Computed values

crystal; symmetry; case; method; remark; result
monoclinic Mn1 Te4 V2; Cm; -; r2SCAN; -; magnetization M 0.55 μB/atom
monoclinic Ca1 Ga1 Pd1; P2_1/c; -; r2SCAN+D3(BJ)-ATM; -; average volume per atom 20.4 Å³/atom
monoclinic Al1 Co1 Fe2 Sc2; C2/m; +2% biaxial (100) strain at constant perpendicular cell length; PBEsol; -; computed band gap Eg 0.00 eV
monoclinic N2 Sc4 Se3; C2/m; -; PBEsol; -; average volume per atom 18.6 Å³/atom
Ba4PbSeI2; P2/m; -1.5% biaxial strain in the (001) plane; HSE12s; -; computed band gap Eg 0.00 eV
monoclinic ordered GeSe0.5Te0.5; Cm; -; PBEsol; -; E_form -0.16 eV per atom
triclinic C10H10O4Te2; P-1; -; HSE06+D3; -; "computed Eg^dir 3.701 eV; hole effective mass mh* harmonically averaged over directions 1.249 m₀"
Ca2ScSbO6; P4/mmm; -; LDA; doubtful: it includes the strain energy of another functional's geometry; E_form -2.88 eV per atom
Au5Cu3; I4mm; at 2 GPa; r2SCAN; -; average volume per atom 15.2 Å³/atom
trigonal Mn1 Sb2 Ti1; P-3m1; -; PBEsol; -; E_form -0.24 eV per atom
Ruddlesden-Popper Ba2ZrO4; I4/mmm; +2% uniaxial strain along [001]; rigid-ion Morse (force field); -; "energy difference ΔE with respect to the unstrained lattice 3.578 meV atom⁻¹; axial stress under uniaxial loading (tensile positive) 3.256 GPa"
monoclinic Nb1 O6 Pb2 Y1; C2/m; (001) plane strained biaxially by +0.8%; PET-OMat-S (machine-learned potential); -; average volume per atom 14.9 Å³/atom
trigonal Al5 As4 In1 P2; P3m1; (0001) plane strained biaxially by -1.5%; r2SCAN; -; "hole effective mass mh* harmonically averaged over directions 0.310 m₀; median ħω of optical transitions 4.923 eV; energy difference ΔE with respect to the unstrained lattice 5.680 meV atom⁻¹; average in-plane normal stress (+ tensile, − compressive) -2.695 GPa"
PbCd2S3; P3m1; -; GLLB-SC; doubtful; hole effective mass mh* harmonically averaged over directions 1.545 m₀
Ca3WO6; P21/c; +1.5% biaxial strain in the (100) plane, other dimensions held; SevenNet-0 (machine-learned potential); -; "energy difference ΔE with respect to the unstrained lattice 4.875 meV atom⁻¹; average in-plane normal stress (+ tensile, − compressive) 3.782 GPa"
trigonal Co4 Fe3 Sn2; P-3m1; -; HISS; -; computed band gap Eg 0.00 eV